| formula | space group | method | result | lab value |
|---|---|---|---|---|
| ScCuGe | P63mc | r2SCAN meta-GGA | ρλ along the worst axis 130 ×10⁻¹⁶ Ω m² | - |
| RhRuBaP₂ | I-4m2 | r2SCAN meta-GGA | optical absorption per unit volume of a small spherical particle in water between 400 and 700 nm 16 μm²/μm³; optical absorption per unit volume of a small spherical particle in water between 700 and 1350 nm 5.9 μm²/μm³ | - |
| stannite Cu2CdSiTe4 | I-42m | r²SCAN+rVV10 | EFG Vzz (Si) -0.096 ×10²¹ V/m²; (Vxx − Vyy)/Vzz at the Si site 0.00; EFG Vzz (Te) 38.8 ×10²¹ V/m²; (Vxx − Vyy)/Vzz at the Te site 0.32 | - |
| NiCoSc₂ | Fm-3m | r2SCAN meta-GGA | 11 component of the elastic stiffness tensor in Voigt notation 193 GPa; 12 component of the elastic stiffness tensor in Voigt notation 62.5 GPa; 44 component of the elastic stiffness tensor in Voigt notation 64.5 GPa | - |
| Zr10Al3Sb3 | P-62m | r2SCAN meta-GGA | 11 component of the elastic stiffness tensor in Voigt notation 210 GPa; 12 component of the elastic stiffness tensor in Voigt notation 97.3 GPa; 13 component of the elastic stiffness tensor in Voigt notation 49.0 GPa; 33 component of the elastic stiffness tensor in Voigt notation 211 GPa; 44 component of the elastic stiffness tensor in Voigt notation 61.1 GPa | - |
| Ac₅KSe₈ | I-4 | r²SCAN+rVV10 | volume per atom 29.5 A^3/atom | - |
| InSrRbBr₆ | P-31c | r²SCAN+rVV10 shifted to the HSE06 gap | long-wavelength refractive index 1.75; high-frequency dielectric constant 3.05; refractive index n (λ = 589 nm) 1.79; long-wavelength refractive-index anisotropy 0.014; birefringence (λ = 589 nm) 0.016; Abbe number 27 | - |
| Au₃Sb₂ | Ibam | r2SCAN meta-GGA | ε2^inter(3 eV) 12; ε2^inter(5 eV) 5.2 | - |
| SnHf₃ | I4/mmm | r2SCAN meta-GGA | occupation n_5d per Hf atom 3.1; mean energy of the filled hafnium 5d states measured from the Fermi level -1.88 eV; occupation n_5s per Sn atom 1.2; mean energy of the filled tin 5s states measured from the Fermi level -8.53 eV; occupation n_5p per Sn atom 3.0; mean energy of the filled tin 5p states measured from the Fermi level -3.43 eV | - |
| Y₈CTe₃S₃ | R-3m | r²SCAN+rVV10 | colour parameter L* 66; CIE a* 0.00; CIELAB b* 10; CIELAB chroma C* 10 | - |
| AlAuHf₄C₂ | P-6m2 | r2SCAN meta-GGA | average Bader volume of Hf 13.6 Å^3; average Bader volume of Au 25.4 Å^3; average Bader volume of Al 24.1 Å^3; average Bader volume of C 13.8 Å^3 | - |
| BiYLa | P4/nmm | r²SCAN+rVV10 | lanthanum site moment 0.16 μB; yttrium site moment -0.19 μB | - |
| Al₈Cu₃Ca₃ | C2/m | r2SCAN meta-GGA | real part of the dielectric constant at a wavelength of 633 nm -6.4; ε2 at 633 nm 26 | - |
| H₂O | C222₁ | r²SCAN+rVV10 shifted to the HSE06 gap | RI at 589 nm (along a) 1.39; RI at 589 nm (along b) 1.42; index of refraction along c at a wavelength of 589 nm 1.43 | H2O (ice, P63/mmc): refractive index 1.309 (at 589.3 nm, in the basal plane, 273 K), refractive index 1.313 (at 589.3 nm, along c, 273 K) |
| Ga₃CuHf₄ | Pmm2 | r2SCAN meta-GGA | G 65.9 GPa; elastic modulus 170 GPa; lateral contraction ratio ν 0.29; density 11.3 g/cm3; bulk modulus 133 GPa; AU 2.6 | - |
| EuCu2Sn2 | C2/m | r2SCAN meta-GGA | Eu 5d contribution to N(EF) in states per eV per Eu atom 0.45; Eu 4f contribution to N(EF) in states per eV per Eu atom 1.13; Cu 3d contribution to N(EF) in states per eV per Cu atom 0.11; Sn 5s contribution to N(EF) in states per eV per Sn atom 0.044; Sn 5p contribution to N(EF) in states per eV per Sn atom 0.45 | - |
| In₃PdSc₁₂ | P4/mmm | r2SCAN meta-GGA | E_f -0.34 eV per atom | - |
| Al₁₀Mg₇ | R-3m | r2SCAN meta-GGA | plasma frequency 5.18 eV; Fermi velocity vF (rms) 7.49 ×10⁵ m/s; resistivity–mean free path product (ρλ) 14.7 ×10⁻¹⁶ Ω m²; minimum plasma frequency 4.50 eV; plasma frequency along the direction where it is highest 5.48 eV; ρλ along the most favorable axis 13.5 ×10⁻¹⁶ Ω m² | - |
| Ga₂AgCu₂ | Cmmm | r2SCAN meta-GGA | EFG Vzz (Ga) 9.85 ×10²¹ V/m²; (Vxx − Vyy)/Vzz at the Ga site 0.65; abs(CQ) for Ga 40.7 MHz; highest Ga NQR frequency 21.8 MHz | - |
| ordered Ba₁.₅Sr₁.₅Zn₂ | Amm2 | r2SCAN meta-GGA | volume per atom 37.9 A^3/atom | - |
| Ca₃N₂ | C2/m | r2SCAN meta-GGA | K/μ 2.15; longitudinal sound velocity vL 6.50 km s⁻¹; S-wave velocity VS 3.49 km s⁻¹; average acoustic velocity 3.89 km s⁻¹; Debye temperature 450 K; κ_min 1.1 W m-1 K-1 | - |
| PaCs₃Te₈ | I-42m | r²SCAN+rVV10 | volume per atom 44.0 A^3/atom | - |
| Au₅CuSi | P4/mmm | r2SCAN meta-GGA | real part of the dielectric constant at a wavelength of 633 nm -17; ε2 at 633 nm 11 | - |
| RhSbTe4 | P2/m | r²SCAN+rVV10 | ε2^inter(3 eV) 12; ε2^inter(5 eV) 4.9 | - |